Relaxed structures from a DFT study of these cases:
- As in place of one Ti atom 0.2 Å below the Si/Ti-terminated Ti5Si3(0001) surface
- As in place of one Ti atom 1.1 Å below the Si/Ti-terminated Ti5Si3(0001) surface
- As in place of one Ti atom 3.8 Å below the Si/Ti-terminated Ti5Si3(0001) surface
- As in place of one Ti atom 5.1 Å below the Si/Ti-terminated Ti5Si3(0001) surface

They can include metastable forms, forms that only their symmetry keeps from distorting, and reference structures, such as a clean host or a free molecule. Many lattices were held, and may come from another functional. Learned potentials proposed many of the starting structures, and made any amorphous part.

A slab (1 As, 18 Si and 27 Ti atoms), relaxed in rev-vdW-DF2 with the first 16 atoms held:
46
Lattice="7.4436 0 0 -3.7218 6.4463 0 0 0 26.3" pbc="T T F"
Si 2.915 0 5.5
Ti 5.585 0 5.5
Ti 0.929 1.609 5.5
Si -1.458 2.524 5.5
Si 2.264 3.922 5.5
Ti -2.793 4.837 5.5
Ti 3.722 2.149 6.776
Ti 0 4.298 6.776
Ti 1.858 0 8.052
Si 4.529 0 8.052
Ti -0.929 1.609 8.052
Si 1.458 2.524 8.052
Si -2.264 3.922 8.052
Ti 2.793 4.837 8.052
Ti 3.722 2.149 9.328
Ti 0 4.298 9.328
Si 2.918 0 10.583
Ti 5.595 0 10.632
Ti 0.919 1.599 10.592
Si -1.463 2.533 10.616
Si 2.259 3.913 10.616
Ti 4.641 4.847 10.592
Ti 3.721 2.135 11.882
Ti -0.001 4.312 11.882
Ti 1.817 0 13.084
Si 1.452 2.527 13.12
Si 5.174 3.919 13.12
Si 4.493 0 13.226
Ti 6.506 1.599 13.177
Ti 2.784 4.847 13.178
Ti 3.722 2.211 14.473
Ti 0.001 4.236 14.473
Si 2.941 0 15.459
Ti 0.894 1.614 15.616
Ti 4.616 4.833 15.617
Ti 5.561 0 15.722
Si 5.951 2.564 15.842
Si 2.229 3.882 15.842
Ti 3.724 1.814 17.198
Ti 0.002 4.632 17.198
As 1.599 0.004 17.887
Ti -0.611 1.554 18.091
Si 1.566 2.85 18.088
Si 5.288 3.596 18.087
Ti 3.113 4.893 18.09
Si 4.99 0 18.431

A slab (1 As, 18 Si and 27 Ti atoms), relaxed in rev-vdW-DF2 with the first 16 atoms held:
46
Lattice="7.4436 0 0 -3.7218 6.4463 0 0 0 26.3" pbc="T T F"
Si 2.915 0 5.5
Ti 5.585 0 5.5
Ti 0.929 1.609 5.5
Si -1.458 2.524 5.5
Si 2.264 3.922 5.5
Ti -2.793 4.837 5.5
Ti 3.722 2.149 6.776
Ti 0 4.298 6.776
Ti 1.858 0 8.052
Si 4.529 0 8.052
Ti -0.929 1.609 8.052
Si 1.458 2.524 8.052
Si -2.264 3.922 8.052
Ti 2.793 4.837 8.052
Ti 3.722 2.149 9.328
Ti 0 4.298 9.328
Si 2.914 0 10.574
Ti 5.597 0 10.639
Ti 0.918 1.6 10.591
Si -1.463 2.533 10.619
Si 2.259 3.913 10.619
Ti 4.64 4.847 10.591
Ti 3.719 2.121 11.878
Ti -0.003 4.325 11.878
Ti 1.826 0 13.087
Si 1.443 2.532 13.11
Si 5.165 3.915 13.11
Ti 6.502 1.591 13.184
Ti 2.78 4.855 13.185
Si 4.491 0 13.272
Ti 3.687 2.205 14.453
Ti -0.035 4.241 14.453
Si 2.964 0 15.554
Ti 0.878 1.623 15.584
Ti 4.6 4.824 15.584
Ti 5.594 0 15.81
Si 5.9 2.571 15.839
Si 2.178 3.875 15.839
Ti 3.656 2.008 17.156
Ti -0.065 4.439 17.156
As 0.387 0 17.469
Si 1.363 2.542 18.052
Si 5.085 3.905 18.053
Ti 6.339 1.743 18.311
Ti 2.618 4.704 18.312
Si 4.552 0 18.422

A slab (1 As, 18 Si and 27 Ti atoms), relaxed in rev-vdW-DF2 with the first 16 atoms held:
46
Lattice="7.4436 0 0 -3.7218 6.4463 0 0 0 26.3" pbc="T T F"
Si 2.915 0 5.5
Ti 5.585 0 5.5
Ti 0.929 1.609 5.5
Si -1.458 2.524 5.5
Si 2.264 3.922 5.5
Ti -2.793 4.837 5.5
Ti 3.722 2.149 6.776
Ti 0 4.298 6.776
Ti 1.858 0 8.052
Si 4.529 0 8.052
Ti -0.929 1.609 8.052
Si 1.458 2.524 8.052
Si -2.264 3.922 8.052
Ti 2.793 4.837 8.052
Ti 3.722 2.149 9.328
Ti 0 4.298 9.328
Ti 5.6 0.002 10.604
Ti 0.923 1.595 10.604
Si -1.457 2.536 10.605
Si 2.254 3.916 10.605
Ti 4.642 4.849 10.604
Si -0.797 6.441 10.605
Ti 3.722 2.149 11.87
Ti 0 4.298 11.893
Si 1.451 2.535 13.149
Si -2.252 3.923 13.149
Si 0.802 6.436 13.149
Ti 1.852 0.006 13.153
Ti 6.513 1.601 13.153
Ti 2.801 4.84 13.153
Ti 3.722 2.149 14.418
Ti 0 4.298 14.534
Ti 5.634 0.004 15.635
Ti 0.908 1.565 15.635
Ti 4.623 4.878 15.634
Si 2.951 0.012 15.728
Si 5.958 2.551 15.729
Si 2.256 3.885 15.728
Ti 3.721 2.148 17.144
Ti 1.782 0.048 18.055
Ti 6.51 1.519 18.056
Si 1.43 2.556 18.117
Si -2.224 3.93 18.114
Ti 2.873 4.879 18.056
Si 0.793 6.407 18.116
As -0.001 4.298 19.205

A slab (1 As, 18 Si and 27 Ti atoms), relaxed in rev-vdW-DF2 with the first 16 atoms held:
46
Lattice="7.4436 0 0 -3.7218 6.4463 0 0 0 26.3" pbc="T T F"
Si 2.915 0 5.5
Ti 5.585 0 5.5
Ti 0.929 1.609 5.5
Si -1.458 2.524 5.5
Si 2.264 3.922 5.5
Ti -2.793 4.837 5.5
Ti 3.722 2.149 6.776
Ti 0 4.298 6.776
Ti 1.858 0 8.052
Si 4.529 0 8.052
Ti -0.929 1.609 8.052
Si 1.458 2.524 8.052
Si -2.264 3.922 8.052
Ti 2.793 4.837 8.052
Ti 3.722 2.149 9.328
Ti 0 4.298 9.328
Ti 5.603 0.01 10.595
Ti 0.929 1.589 10.592
Si -1.443 2.551 10.607
Si 2.235 3.921 10.607
Ti 4.633 4.847 10.591
Si -0.792 6.422 10.602
Ti 3.724 2.147 11.829
Ti 0.001 4.301 12.007
Si 4.545 0.072 13.1
Ti -0.912 1.599 13.145
Si 1.514 2.472 13.085
Si 5.106 3.903 13.088
Ti 2.794 4.858 13.144
Ti -1.885 6.439 13.136
Ti 3.723 2.15 14.408
As 0.001 4.276 14.477
Si 2.946 0.092 15.703
Ti 0.894 1.565 15.667
Si 5.882 2.509 15.724
Si 2.332 3.848 15.714
Ti -2.819 4.893 15.663
Ti 1.931 6.444 15.678
Ti 0.002 4.307 17.011
Ti 3.714 2.138 17.194
Ti 1.846 0.011 18.012
Ti 6.497 1.607 18.031
Ti 2.795 4.822 18.029
Si 1.414 2.524 18.243
Si -2.249 3.949 18.231
Si 0.826 6.413 18.257

A slab (1 As, 18 Si and 27 Ti atoms), relaxed in rev-vdW-DF2 with the first 16 atoms held:
46
Lattice="7.4436 0 0 -3.7218 6.4463 0 0 0 26.3" pbc="T T F"
Si 2.915 0 5.5
Ti 5.585 0 5.5
Ti 0.929 1.609 5.5
Si -1.458 2.524 5.5
Si 2.264 3.922 5.5
Ti -2.793 4.837 5.5
Ti 3.722 2.149 6.776
Ti 0 4.298 6.776
Ti 1.858 0 8.052
Si 4.529 0 8.052
Ti -0.929 1.609 8.052
Si 1.458 2.524 8.052
Si -2.264 3.922 8.052
Ti 2.793 4.837 8.052
Ti 3.722 2.149 9.328
Ti 0 4.298 9.328
Ti 5.57 0 10.598
Ti 0.926 1.59 10.565
Si -1.456 2.525 10.583
Si 2.266 3.921 10.584
Ti -2.796 4.857 10.565
Si 2.929 0 10.655
Ti 3.764 2.196 11.909
Ti 0.042 4.251 11.909
Si 4.516 0 13.138
Ti -0.956 1.667 13.104
Ti 2.766 4.779 13.104
Si 1.534 2.45 13.222
Si -2.188 3.997 13.223
As 0.495 0 14.184
Ti 3.841 2.136 14.515
Ti 0.12 4.31 14.515
Ti 5.734 0 15.69
Si -1.341 2.529 15.772
Si 2.381 3.918 15.773
Ti 1.094 1.638 15.946
Ti -2.628 4.809 15.947
Si 3.162 0 15.993
Ti 3.862 2.226 17.275
Ti 0.138 4.221 17.275
Si 4.693 0 18.24
Ti -0.778 1.61 18.185
Ti 2.944 4.837 18.186
Ti 2.057 0 18.319
Si 1.598 2.495 18.488
Si -2.124 3.953 18.49

A slab (1 As, 18 Si and 27 Ti atoms), relaxed in rev-vdW-DF2 with the first 16 atoms held:
46
Lattice="7.4436 0 0 -3.7218 6.4463 0 0 0 26.3" pbc="T T F"
Si 2.915 0 5.5
Ti 5.585 0 5.5
Ti 0.929 1.609 5.5
Si -1.458 2.524 5.5
Si 2.264 3.922 5.5
Ti -2.793 4.837 5.5
Ti 3.722 2.149 6.776
Ti 0 4.298 6.776
Ti 1.858 0 8.052
Si 4.529 0 8.052
Ti -0.929 1.609 8.052
Si 1.458 2.524 8.052
Si -2.264 3.922 8.052
Ti 2.793 4.837 8.052
Ti 3.722 2.149 9.328
Ti 0 4.298 9.328
Ti 0.944 1.648 10.517
Ti 4.665 4.798 10.518
Si 2.968 0 10.575
Si 5.965 2.522 10.626
Si 2.244 3.925 10.626
Ti 5.573 0 10.655
Ti 3.712 2.185 11.927
Ti -0.01 4.261 11.927
As 0.308 0 12.235
Si 4.377 0 13.222
Ti 6.351 1.672 13.349
Si 1.397 2.448 13.259
Si 5.119 3.999 13.259
Ti 2.629 4.775 13.349
Ti 3.626 2.16 14.536
Ti -0.095 4.286 14.535
Si 2.837 0 15.846
Ti 5.461 0 15.796
Si 5.846 2.55 15.843
Si 2.124 3.896 15.844
Ti 0.785 1.573 15.87
Ti 4.506 4.873 15.872
Ti 3.6 2.182 17.292
Ti -0.124 4.265 17.292
Ti 1.781 0 18.24
Ti 6.382 1.616 18.217
Ti 2.659 4.83 18.218
Si 4.428 0 18.364
Si 1.316 2.483 18.438
Si 5.037 3.964 18.441
